Within WC, Pb4MnFeSe4Te2 (P3m1) (2 + 2 superlattice) is found to have a magnetic moment of 0.7 μB per atom.
Within r²SCAN+D3(BJ), a sheet of GaSb (bilayer, 180° twist, Sb on top of Ga) is found to have a theoretical band gap of 0.0 eV.
A sheet of ordered GaTe₀.₅Se₀.₅ (parallel-stacked bilayer with Se in the hollow position) was studied in HSE06@PBE, where its theoretical band gap equals 1.6 eV.
TiCrN₂ (P4/nmm) (2/2 superlattice) was studied in MACE-MPA-0 (machine-learned potential) (remark: not the ground state), where its bulk modulus equals 199 GPa.
Within DFT-PBE, Zn₄S₂TeSe (I-42m) is found to have a hole mass (harmonic mean over directions) of 0.257 m_e.
Within PBE+D3(BJ), a sheet of InS (bilayer, 180° twist, S above a hollow site) is found to have an ionization energy of 6.1 eV.
Within DFT-r2SCAN, SrFeO2 (P4/mmm) is found to have a theoretical band gap of 0.0 eV.
PbSnSTe (R3m) was studied in optB88-vdW, where its formation energy equals -0.5 eV per atom.